First-principles data

Sodium incorporated on the calcium sublattice (Na_{Ca}) in hexagonal calcium ruthenium trioxide (P6322, No. 182) (1 in every 6 substituted) was studied in MS-PBEl (remark: doubtful: it includes the strain energy of another functional's geometry), where its ΔE_sub equals 3.16 eV.

Within DFT-r2SCAN, monoclinic TaNb10(001) (C2/m, No. 12) (14.1 Å slab) is found to have an E_surf of 2.44 J/m2.